Calculated properties

Within MS2, La5Ge3 [P63/mcm, #193] is found to have a La spin magnetic moment ms of 0.10 μB.